Simulation summary

Within SCAN, WNb5C3N3 (No. 156) is found to have a calculated E_gap of 0.0 eV. Within DFT (PBEsol), HfTiCoIn intermetallic (No. 99) (uniaxial [110] strain of +2%, laterally clamped) is found to have a mean distance to the closest neighbouring atom of 2.675 Å, a min. Co–1NN distance of 2.491 Å and a maximum first-shell bond length around cobalt of 2.995 Å. the lead cadmium tin telluride Pb2CdSnTe4 (No. 160) was studied in DFT (PBEsol), where its length of lattice vector a equals 4.465 Å, its lattice parameter c equals 43.34 Å, its theoretical density equals 7.694 g/cm^3 and its mean distance to the closest neighbouring atom equals 3.120 Å. Within DFT (PBEsol), AlGaBAs3 (No. 8) (remark: doubtful) is found to have an electron effective mass of 0.33 m_0. Within PET-OMat-S (machine-learned potential), the sodium cadmium manganese chloride Na2CdMnCl6 (No. 146) is found to have a C44 of 12.40 GPa, a Voigt-Reuss-Hill Poisson ratio ν_VRH of 0.337, a polycrystalline longitudinal elastic wave velocity vl of 4.053 km s⁻¹, a transverse sound velocity vt of the polycrystalline aggregate of 2.010 km s⁻¹ and a θD^el of 231.6 K. the cadmium tin oxide CdSnO2 (No. 25) was studied in rVV10, where its harmonic average of the effective mass of holes over crystal directions equals 0.210 m_0. Within hybrid DFT (HSE06), Cs2Rb2KCuSb2 (R-3m) (+2% biaxial strain in the (10-10) plane, other dimensions held) is found to have a calculated E_gap of 1.2 eV. Within DFT (PBEsol), NdNiAl2 intermetallic (No. 63) ([001] axis strained uniaxially by -2%) is found to have a magnetic moment of 0.9 μB per atom.